Simulation summary

Task: estimate the r2SCAN+rVV10 result for the reaction SiMe3(NMe2) → C5H14NSi* + H* (by C-H scission, on the surface's metal atoms; SiMe3(NMe2) = (dimethylamino)trimethylsilane) on bare TaN(100) (cubic, distorted) (1.54 nm² cell) (remark: a structure isn't fully relaxed; the ideal slab's distortion is peculiar to this cell).
Answer: dTS(C–H) of the bond cleaved in the reaction 1.45 angstrom, lower limit of the transition-state imaginary frequency 1114 cm⁻¹ and zero-point energy correction to the transition-state energy relative to the separated reactants -0.08 eV

Q: What does r2SCAN+rVV10 give for the reaction RuCpEt(CO)2 → C9H9O2Ru* + H* (by C-H scission; RuCpEt(CO)2 = dicarbonyl(cyclopentadienyl)(ethyl)ruthenium) on Co (0001), bare (0.84 nm² cell)?
A: The dTS(C–H) of the bond cleaved in the reaction is 1.58 angstrom, the lower limit of the transition-state imaginary frequency is 761 cm⁻¹ and the zero-point energy correction to the transition-state energy relative to the separated reactants is -0.22 eV.